Formula & Symmetry & System & Method & Strain energy per atom [meV/atom] & Average in-plane stress (tensile positive) [GPa] \\
\hline
Mg$_4$Rb$_2$KCsP$_4$ & #107 & +2% biaxial strain in the (100) plane, other dimensions held & DFT (PBEsol) & 4.020 & 1.144 \\